{"compound": "ordered CdS0.125Se0.125Te0.75", "space_group": "Cm", "system": "point defect Cd_Te^{×} (site 6 of 6), 32-atom cell, μ_i = μ_i(pure element)", "method": "PET-OMat-S (machine-learned potential)", "defect formation energy [eV]": 2.64}
{"compound": "Ge1 Sc4 Se2 Te1", "space_group": "P2/m", "system": "point defect V_Se^{×} (site 2 of 2), 32-atom cell, μ_i = μ_i(pure element)", "method": "r2SCAN meta-GGA", "defect formation energy [eV]": 4.37}
{"compound": "Al2 La1 Pd4 Zn1", "space_group": "R-3m", "system": "point defect Zn_Al^{×}, 32-atom cell, μ_i = μ_i(pure element)", "method": "HSE06 hybrid DFT", "remark": "doubtful: it includes the strain energy of another functional's geometry", "defect formation energy [eV]": 0.77}
{"compound": "CuAl2Se4", "space_group": "P-42m", "system": "neutral Se vacancy, 28-atom cell, from the pure elements", "method": "PET-OMat-S (machine-learned potential)", "defect formation energy [eV]": 1.47}
{"compound": "As2 B2 Ga1 N1", "space_group": "P3m1", "system": "point defect B_Ga^{×}, 54-atom cell, μ_i = μ_i(pure element)", "method": "HSE06 hybrid DFT", "remark": "doubtful: it includes the strain energy of another functional's geometry", "defect formation energy [eV]": 2.02}
{"compound": "MgWPt2", "space_group": "P4/mmm", "system": "neutral Mg vacancy, 32-atom cell, from the pure elements", "method": "DFT (PBEsol)", "defect formation energy [eV]": 1.67}
{"compound": "K3 O4 Pt2", "space_group": "Cmcm", "system": "point defect V_K^{×} (6-fold site), 36-atom cell, μ_i = μ_i(pure element)", "method": "DFT (PBEsol)", "defect formation energy [eV]": 2.36}
{"compound": "TaNi6Cu5", "space_group": "P2/m", "system": "neutral Cu vacancy (next to 3 Cu, 8 Ni and 1 Ta), 24-atom cell, from the pure elements", "method": "HSE06 hybrid DFT", "remark": "doubtful: it includes the strain energy of another functional's geometry", "defect formation energy [eV]": 1.65}
{"compound": "BaMg2S3", "space_group": "Immm", "system": "neutral S-on-Mg antisite, 30-atom cell, from the pure elements", "method": "HSE06 hybrid DFT", "remark": "doubtful: it includes the strain energy of another functional's geometry", "defect formation energy [eV]": 4.69}
{"compound": "ordered Zr0.5Ti0.5N", "space_group": "P-3m1", "system": "point defect V_Zr^{×} (site 1 of 2), 48-atom cell, μ_i = μ_i(pure element)", "method": "r2SCAN meta-GGA", "defect formation energy [eV]": 2.70}
{"compound": "Fe4 W1 Zn1", "space_group": "F-43m", "system": "point defect V_Fe^{×}, 24-atom cell, μ_i = μ_i(pure element)", "method": "PET-OMat-S (machine-learned potential)", "defect formation energy [eV]": 1.38}
{"compound": "Fe8Ga", "space_group": "I4/mmm", "system": "neutral Fe vacancy (8-fold site), 27-atom cell, Ga-rich", "method": "HSE06 hybrid DFT", "remark": "doubtful: it includes the strain energy of another functional's geometry", "defect formation energy [eV]": 1.57}
{"compound": "Cu6 Mg1 Zn6", "space_group": "P6/mmm", "system": "point defect Mg_Zn^{×} (15-fold site), 39-atom cell, μ_i = μ_i(pure element)", "method": "PET-OMat-S (machine-learned potential)", "defect formation energy [eV]": -0.27}
{"compound": "YAl6", "space_group": "P4/nbm", "system": "neutral Y interstitial, 28-atom cell, Al-rich", "method": "GAM", "remark": "doubtful: it includes the strain energy of another functional's geometry", "defect formation energy [eV]": -2.47}
{"compound": "Al1 Ba2 P1 Si1", "space_group": "P-1", "system": "point defect V_P^{×}, 30-atom cell, μ_i = μ_i(pure element)", "method": "DFT (PBEsol)", "defect formation energy [eV]": 1.94}
{"compound": "Mn1 O6 Ra1 Te1", "space_group": "P312", "system": "point defect Te_i^{×}, 27-atom cell, μ_i = μ_i(pure element)", "method": "r2SCAN meta-GGA", "defect formation energy [eV]": 4.82}